DFT results

r²SCAN+rVV10 gives RhAc2Cl in R-3m, rhombohedral a colour CIELAB (L*) of 62, a colour CIELAB (a*) of 3, a colour CIELAB (b*) of -3 and a colour CIELAB (C*) of 4.
r2SCAN gives In4AuPt in P4/mmm, tetragonal a colour CIELAB (L*) of 78, a colour CIELAB (a*) of 10, a colour CIELAB (b*) of -11 and a colour CIELAB (C*) of 15.
r²SCAN+rVV10 gives SbAsP2 in R3m, rhombohedral a colour CIELAB (L*) of 78, a colour CIELAB (a*) of -3, a colour CIELAB (b*) of 1 and a colour CIELAB (C*) of 3.
r2SCAN predicts that Hf2BiP in P63/mmc has a colour CIELAB (L*) of 73, a colour CIELAB (a*) of 1, a colour CIELAB (b*) of 2 and a colour CIELAB (C*) of 2.
r2SCAN gives Au3Sb in Cmcm, orthorhombic a colour CIELAB (L*) of 84, a colour CIELAB (a*) of 2, a colour CIELAB (b*) of 3 and a colour CIELAB (C*) of 4.
r2SCAN predicts that Sn3Rh4Sr2As in P-4m2, tetragonal has a colour CIELAB (L*) of 78, a colour CIELAB (a*) of 2, a colour CIELAB (b*) of 9 and a colour CIELAB (C*) of 9.
r2SCAN predicts that OsMgPbO6 in P312, trigonal has a colour CIELAB (L*) of 62, a colour CIELAB (a*) of -3, a colour CIELAB (b*) of -12 and a colour CIELAB (C*) of 12.
r2SCAN gives Ba3Mg8Zn3 in Immm a colour CIELAB (L*) of 84, a colour CIELAB (a*) of 3, a colour CIELAB (b*) of 2 and a colour CIELAB (C*) of 4.
r2SCAN gives Ru3Ta in Imm2, orthorhombic a colour CIELAB (L*) of 85, a colour CIELAB (a*) of 0.00, a colour CIELAB (b*) of -2 and a colour CIELAB (C*) of 2.
r2SCAN gives Al2AgPd9 in P4/mmm, tetragonal a colour CIELAB (L*) of 84, a colour CIELAB (a*) of -1, a colour CIELAB (b*) of 5 and a colour CIELAB (C*) of 5.
r2SCAN gives ZnAu4La2Si3 in P-4m2, tetragonal a colour CIELAB (L*) of 76, a colour CIELAB (a*) of -1, a colour CIELAB (b*) of -2 and a colour CIELAB (C*) of 2.
r2SCAN gives PtCaBaSi3 in Fmmm, orthorhombic a colour CIELAB (L*) of 67, a colour CIELAB (a*) of 3, a colour CIELAB (b*) of -1 and a colour CIELAB (C*) of 3.
r2SCAN gives Ir2CrTa in I4/mmm, tetragonal a colour CIELAB (L*) of 79, a colour CIELAB (a*) of 0.00, a colour CIELAB (b*) of -1 and a colour CIELAB (C*) of 1.
r2SCAN gives InZn5Sr6 in Cmmm, orthorhombic a colour CIELAB (L*) of 83, a colour CIELAB (a*) of 0.00, a colour CIELAB (b*) of -1 and a colour CIELAB (C*) of 1.
r2SCAN gives HfPt2Zn in Fm-3m a colour CIELAB (L*) of 74, a colour CIELAB (a*) of 22, a colour CIELAB (b*) of 25 and a colour CIELAB (C*) of 33.
r2SCAN predicts that ZnTaTi2 in P4/mmm, tetragonal has a colour CIELAB (L*) of 79, a colour CIELAB (a*) of -4, a colour CIELAB (b*) of 2 and a colour CIELAB (C*) of 4.
r2SCAN predicts that In2Pt3Mg3 in P6_3/mcm, hexagonal has a colour CIELAB (L*) of 87, a colour CIELAB (a*) of 2, a colour CIELAB (b*) of 10 and a colour CIELAB (C*) of 10.
r2SCAN predicts that Mo5W4Ta in P4/mmm, tetragonal has a colour CIELAB (L*) of 79, a colour CIELAB (a*) of 3, a colour CIELAB (b*) of 0.00 and a colour CIELAB (C*) of 3.
r2SCAN predicts that Ni4CBi2 in I4/mmm, tetragonal has a colour CIELAB (L*) of 81, a colour CIELAB (a*) of -2, a colour CIELAB (b*) of 1 and a colour CIELAB (C*) of 2.
r2SCAN gives LaYNi2Ge2 in P-3m1 a colour CIELAB (L*) of 74, a colour CIELAB (a*) of 10, a colour CIELAB (b*) of 9 and a colour CIELAB (C*) of 13.
r2SCAN predicts that Zn4PdSr in Pmma, orthorhombic has a colour CIELAB (L*) of 85, a colour CIELAB (a*) of 3, a colour CIELAB (b*) of 8 and a colour CIELAB (C*) of 8.
r2SCAN gives Co3Ta in R-3m, rhombohedral a colour CIELAB (L*) of 82, a colour CIELAB (a*) of -2, a colour CIELAB (b*) of -3 and a colour CIELAB (C*) of 3.
r2SCAN predicts that Sn2Sc2Eu2O in I4/mmm, tetragonal has a colour CIELAB (L*) of 70, a colour CIELAB (a*) of -2, a colour CIELAB (b*) of 4 and a colour CIELAB (C*) of 5.
r2SCAN predicts that Ca2NiSi3 in Fmmm has a colour CIELAB (L*) of 71, a colour CIELAB (a*) of -1, a colour CIELAB (b*) of 6 and a colour CIELAB (C*) of 7.